Calculations on BaCdGe in P6₃/mmc, #194 (r2SCAN lattice parameters and atomic positions) with PBEsol yield a product of bulk resistivity and electron mean free path for current along a, with constant mean free path of 92.4 ×10⁻¹⁶ Ω m², a ρ₀λ product along c (constant mean free path approximation) of 241 ×10⁻¹⁶ Ω m² and a ρ0λ from the directionally averaged conductivity in the constant-mean-free-path approximation of 116 ×10⁻¹⁶ Ω m². Calculations on an O atom (bonded to 3 Ga; to 3 Ga and 1 Zn without the defect; 3.07 Å from the defect) at an O vacancy (charge +2; the missing O was bonded to 1 In and 2 Ga; nearest metals Ga at 2.4 Å, In at 2.5 Å, Ga at 2.9 Å, Ga at 2.9 Å and Ga at 3.3 Å) in amorphous In-Ga-Zn oxide (In:Ga:Zn = 1:4:1) with LAK on r²SCAN geometries (remark: such values missed their lab check; a learned potential made the glass) yield a ¹⁷O quadrupole coupling C_Q (eQV_zz/h) of 4.40 MHz. Calculations on an O atom (of a hydroxyl; neighbours Zn at 1.97 Å (which has 4 O), In at 2.11 Å (6 O); H at 0.984 Å; 0.98 Å from the defect) at interstitial H (charge +1; as a hydroxyl; nearest metals Zn at 2.5 Å, In at 2.7 Å, Zn at 2.8 Å, Ga at 3.0 Å and Zn at 3.0 Å) in amorphous In-Ga-Zn oxide (In:Ga:Zn = 1:3:2) (1 eV broadening, energy scale calibrated to ZnO's measured peak) with r²SCAN with half a core hole (remark: not checked against measurements; a learned potential made the glass) yield a peak absorption cross section at the oxygen K edge (1st peak out of 2) of 0.63 Mb and an O K-edge XANES peak height (absolute cross section, 2nd of 2 peaks) of 1.72 Mb. Calculations on the gas-phase reaction HfCpCl3 + cyclo[NHSiH2NHSiH2] → Hf(cyclo[NSiH2NHSiH2])CpCl2 + HCl (second reactant: a molecular model of a silazane ring of two Si; surface modeled: silicon nitride) with ωB97X-D3(BJ) yield a new Hf–N bond length in the first product of 2.00 Å, a MBO(Hf–N) for the new bond in the first product of 1.07, a net atomic charge of Hf in the first product by Hirshfeld partitioning of 0.61 e, a r(H–Cl) for the bond formed in the second product of 1.28 Å and a MBO of the newly formed H–Cl bond in product 2 of 0.99. With r²SCAN+rVV10, we obtain for MoCl5 adsorbed on hydroxylated monoclinic ZrO₂ (1̄11) surface with a bridging OH density of 4.5 nm⁻² (cell footprint 1.33 nm²) (remark: includes a rearrangement of the surface) a Δμ per cell on adsorption (positive for positive end outward) of -0.90 e Å, a zero-point correction to the adsorption energy, ΔE_ZPE of 0.04 eV and an entropy of adsorption in the harmonic approximation at 250 °C and 1 bar of -190 J/(mol K). Calculations on a near-interface Si dangling bond with three O back-bonds at SiO₂/Si-strained Si₀.₇₅Ge₀.₂₅(001) (3.6 Å into the amorphous SiO2 from interface 2, total charge 0, reaction: Si-H + H2O → Si-OH + H2) with r²SCAN + transition-state theory with a kT/h prefactor (remark: one path at one site in one model; the products have a lower arrangement; not checked against measurements) yield a log10 of the ZPE-corrected reverse rate constant in s⁻¹ at 125 °C of -12.6 and a log10 of the ZPE-corrected reverse rate constant in s⁻¹ at 400 °C of -2.0. With HSE06 on r²SCAN geometries, we obtain for an O atom (bonded to 4 In; to 3 In without the defect; 3.36 Å from the defect) at interstitial H (charge -1; as a hydroxyl; nearest metals In at 2.5 Å, Zn at 2.6 Å, In at 2.7 Å, In at 2.9 Å and In at 2.9 Å) in amorphous ternary oxide containing indium and zinc in a mole ratio of 2 to 1 (remark: such values missed their lab check; a learned potential made the glass; it may ionize in a larger cell; metals trap two of the electrons, and in HSE06 such forms are almost never as stable as charge +1; includes a lasting rearrangement of the glass) a ¹⁷O quadrupole coupling C_Q (eQV_zz/h) of -3.21 MHz. Calculations on carbon in Fd3̄m, #227 (under [210] uniaxial tensile stress) with r2SCAN (remark: past the first instability in r2SCAN) yield a lateral strain ε_lat parallel to [001] at 20% axial extension of -1.4 %, a lateral strain ε_lat parallel to [001] at 22.5% axial extension of -1.5 %, a lateral strain ε_lat parallel to [001] at 25% axial extension of -1.7 %, a lateral strain ε_lat parallel to [001] at 27.5% axial extension of -1.8 % and a lateral strain ε_lat parallel to [001] at 30% axial extension of -2.0 %. Calculations on a surface Co atom (bonded to 9 Co, and to 2 C of the adsorbate; 0.1 Å above the adsorbate-free surface's top heavy atom) beside intact adsorbed aniline on adsorbate-free Co(0001) (coverage 1.19 × 10¹⁴ cm⁻²) with RPBE ΔSCF on r²SCAN+rVV10 geometries (remark: its lab check passed, but had no case like this; about the mean of a spin-split line) yield a XPS chemical shift of Co 2p3/2 from the substrate component of -0.13 eV. With HSE06, we obtain for LuOs2 in P63/mmc (r2SCAN structure) a product of bulk resistivity and electron mean free path for current along a, with constant mean free path of 16.8 ×10⁻¹⁶ Ω m², a ρ₀λ product along c (constant mean free path approximation) of 6.89 ×10⁻¹⁶ Ω m² and a ρ0λ from the directionally averaged conductivity in the constant-mean-free-path approximation of 11.4 ×10⁻¹⁶ Ω m². Calculations on the gas-phase reaction Ru(C6H6)(tmm) → Ru(tmm) + C6H6 (tmm: trimethylenemethane) with a collision-limit estimate on ωB97M-V//PBE0-D3(BJ) with Lindemann falloff (remark: not checked against measurements; unsure, as CCSD(T) disagrees) yield a log10 of the upper-bound rate coefficient in s⁻¹ (300 °C, 100 Pa N₂ buffer gas) of -6.5. Calculations on the aqueous equilibrium [InF2(H2O)4]⁺ + F⁻ ⇌ [InF3(H2O)4] with DLPNO-CCSD(T)/CBS//B3LYP-D4 plus ωB97M-V/SMD solvation with no outer waters (remark: the same calculation in ωB97M-V/SMD missed its lab check; the method's mean absolute error on like measurements is 9.5 log units; a structure keeps a stray imaginary mode) yield a log10 of the complex formation constant at 25 °C of 14.2. Calculations on V migration by the interstitial mechanism in α-quartz SiO2 in P3221 (path: the lowest for long-range travel along one line, charge +2) with HSE06 (remark: the supercell may bias an open shell's anisotropy; not checked against measurements) yield a lowest principal value of the elastic dipole difference, saddle point minus orientation-averaged ground state (positive = expansive) of -3.1 eV, an intermediate principal component of the activation elastic dipole, saddle point minus orientation-averaged ground state (positive if it expands the crystal) of 1.5 eV and a largest principal value of the saddle-point elastic dipole tensor relative to the orientationally averaged ground-state dipole tensor (positive for lattice expansion) of 3.4 eV. Calculations on an O atom (bonded to 2 Ga and 1 Zn at 1.83 to 1.92 Å) in amorphous InGaZnO4 of low density (5.53 g/cm³) (defect-free, quenched sample 2) with HSE06 on r²SCAN geometries (remark: such values missed their lab check; a learned potential made the glass) yield a ¹⁷O quadrupole coupling C_Q (eQV_zz/h) of 6.15 MHz. With PBEsol, we obtain for perovskite CaTiO₃ with 1 substitutional Ca_Ti and 1 V_O in 8 formula units (minimum-energy configuration among those sampled, fully optimized, P1 symmetry, a ≤ b ≤ c in pseudocubic notation, monodomain, clamped-cell response at 0 K) (remark: the same calculation in r2SCAN+rVV10 missed its lab check; the cell is polar, so this may be a frozen ferroelectric's response; r2SCAN+rVV10 overestimates undoped CaTiO3's permittivity) a mean static relative permittivity of 90.7, a static dielectric constant ε0 in the a direction of 147, a static dielectric constant along b of 47.3 and a c-axis static dielectric constant of 78.2. Calculations on a C atom (bonded to 3 Si at 1.78 to 1.79 Å; 2.1 Å from the defect's centre; 3.1 Å into the 4H-SiC from the interface at the C face (000-1) of 4H-SiC) at a Si vacancy (charge -3; spin moment 1 μB; 3.9 Å into the 4H-SiC from the interface at the C face (000-1) of 4H-SiC) in a stack of model 4 of SiO₂ on polar 4H-SiC surfaces with PBEsol ΔSCF on HSE06 geometries (remark: atoms' shifts narrowly missed their lab check; one small model of the interface) yield an initial-state contribution to the C 1s core-level shift relative to the same atom without the defect of -2.50 eV and a final-state contribution to the C 1s core-level shift relative to the same atom without the defect of -0.34 eV. Calculations on gaseous BiO⁻ (triplet, anion of: bismuth monoxide) with ωB97X-D3(BJ) yield a Hirshfeld atomic charge of Bi of -0.41 e, a Hirshfeld atomic charge of O of -0.59 e, a Hirshfeld spin density on Bi of 1.54 and a Hirshfeld spin density on O of 0.46. Calculations on carbon-site bromine (Br_C) in 3C-silicon carbide in F4̄3m, #216 (+3 charge state, excluding phonon scattering by free carriers) with HSE06 (partly with r²SCAN force constants) + T-matrix and Boltzmann transport (remark: the same calculation in r2SCAN missed its lab check on dopants that give free carriers; the defect's scattering is probably a little low; may not be converged in the phonon mesh; from a small supercell, whose images affect the defect strongly) yield a phonon thermal conductivity at 300 K and a defect density of 1 × 10¹⁷ cm⁻³ of 537 W/mK, a phononic thermal conductivity at 300 K with 1 × 10¹⁸ defects per cubic centimeter of 508 W/mK, a κph (T = 300 K, n_def = 1 × 10¹⁹ cm⁻³) of 394 W/mK and a κph (T = 300 K, N_def = 1 × 10²⁰ cm⁻³) of 206 W/mK. Calculations on an O atom (bonded to 3 Ga; 3.06 Å from the defect) at an O vacancy holding two H (charge 0; as two H on metals; the missing O was bonded to 4 Ga; nearest metals Ga at 1.8 Å, Ga at 2.1 Å, Ga at 2.2 Å, Ga at 2.3 Å and Ga at 3.2 Å) in Ga₂O₃ (amorphous) with r2SCAN (remark: such values missed their lab check; a learned potential made the glass) yield a ¹⁷O quadrupole coupling C_Q (eQV_zz/h) of 5.15 MHz and an electric-field-gradient (EFG) asymmetry η of 0.22. Calculations on the gas-phase dissociative ionization e⁻ + SnH2(vinyl) → SnH2 + C2H3⁺ + 2 e⁻ with CCSD(T)//ωB97X-D3(BJ) (remark: not checked against measurements) yield a thermochemical reaction threshold ΔE(0 K) of 10.68 eV. Calculations on L12 AlZr₃ (monocrystalline with (001) top facet, current flow in the plane of that facet and normal to [100], zero surface specularity) with r²SCAN + a Boltzmann size-effect model (remark: not checked against measurements; its bulk resistivity comes from a calculation that missed its lab check) yield an electrical resistivity as a 5 nm thin film at 295 K of 49.9 uOhm cm, an electrical resistivity as a 10 nm thin film at 295 K of 42.7 uOhm cm and an electrical resistivity as a 20 nm thin film at 295 K of 39.1 uOhm cm. Calculations on tetrakis(tert-butoxo)hafnium adsorbed on a full inhibitor layer of acetic acid (bound by AcOH → C2H3O2* + ½ H2; 7.4 per nm²), less one molecule per cell, on clean tungsten (110) surface (1.48 nm² slab cell, gas phase at 10 Pa) with transition-state theory on r²SCAN+rVV10 (remark: not checked against measurements; with estimated vibrations) yield a common logarithm of the fraction of sites occupied by the intact molecule at equilibrium at 250 °C, disregarding reactions of -11.7. Calculations on ligand substitution in aqueous medium according to [Ni(C₂H₃O₂)(H₂O)₅]⁺ + C₂H₃O₂⁻ → [Ni(C₂H₃O₂)₂(H₂O)₃] + 2 H₂O (ligand, in any protonation state: acetate) with r²SCAN-D4/SMD//B3LYP-D4 with 12 explicit outer waters (remark: the same calculation in ωB97M-V/SMD missed its lab check; the method's mean absolute error on like measurements is 1.9 log units) yield a log10 of the complex formation constant at 25 °C of -0.1. With r2SCAN, we obtain for Al at the (213̄1) twin boundary in hcp Ru (1 solute atom per 0.93 nm²) (remark: not checked against measurements; the host has moments that may be an artifact) a ΔE_seg,FS from substitutional bulk Ru, minimum-energy site on either fracture surface, negative if bound of -1.47 eV.